Hg4MgSe2Te3 (I-4m2) was studied in HSE, where its theoretical direct gap Eg,dir equals 0.232 eV.
wurtzite CdSe (P63mc) (-1.5% biaxial strain in the (0001) plane) was studied in WC, where its theoretical direct gap Eg,dir equals 0.483 eV. In the lab, unstrained CdSe (P63mc) shows a band gap of 1.7 eV (bulk).
Al4BSb5 (I-4) was studied in HSE, where its theoretical direct gap Eg,dir equals 2.120 eV.
Within r2SCAN0+SOC, Cd4S2SeTe (R3m) (uniaxial ε_[1-100] = +1.5%, ε⊥ = 0) is found to have a theoretical direct gap Eg,dir of 1.349 eV, a total energy per atom referenced to zero strain of 1.616 meV per atom and an applied uniaxial stress (σ > 0 for tension) of 1.216 GPa.
Within HSE, Sr3OS2 (P-3m1) is found to have a theoretical direct gap Eg,dir of 3.955 eV.
Within ωB97X, CaMn2O8 (P-3m1) is found to have a theoretical direct gap Eg,dir of 7.903 eV.
Cd2K2OSe2 (C2/m) (biaxial ε∥ = -1.5%, (010) plane) was studied in MS-PBEl, where its theoretical direct gap Eg,dir equals 1.754 eV.
Within LDA, ordered Cd0.75Zn0.25S (R3m) is found to have a theoretical direct gap Eg,dir of 0.932 eV.
Within HSE, Al3N2P (Imm2) (biaxial ε∥ = -1.6%, (001) plane) is found to have a theoretical direct gap Eg,dir of 0.300 eV.
AuLaS2 (R-3m) was studied in SCAN, where its theoretical direct gap Eg,dir equals 2.814 eV.
C5Si3Zr2 (Imm2) (with the lattice vectors of Ti2Si3C5) was studied in HSE, where its theoretical direct gap Eg,dir equals 1.177 eV.
Within HSE, ordered Mg0.75Cd0.25O (P4/mmm) is found to have a theoretical direct gap Eg,dir of 4.343 eV.
Al3CuSb2Te2 (P-4m2) was studied in rev-vdW-DF2, where its theoretical direct gap Eg,dir equals 0.691 eV.
Within rSCAN, CaO3Sr2 (P-3m1) (biaxial ε∥ = -1%, (0001) plane) is found to have a theoretical direct gap Eg,dir of 3.963 eV.
ordered In2S0.5Se2.5 (C2/m) was studied in HSE (remark: doubtful), where its theoretical direct gap Eg,dir equals 0.568 eV.
Within vdW-DF-cx, As2O8SrZr (C2/m) (at 4 GPa) is found to have a theoretical direct gap Eg,dir of 3.722 eV.